First-principles data

rev-vdW-DF2 gives the reaction ZrCl2* → ZrCl* + Cl* on Si-terminated ZrSi2(021) (axes c < a < b) (remark: the barrier may be too low, as DFT didn't follow the whole path) a Zr-Cl separation at the saddle point for the dissociating bond of 3.57 Å, a modulus of the imaginary harmonic frequency of the transition structure on a rigid slab of 43 1/cm, a q_Bader(ads) at the TS of 0.16 e and a change in forward activation energy on including zero-point energy of -0.01 eV.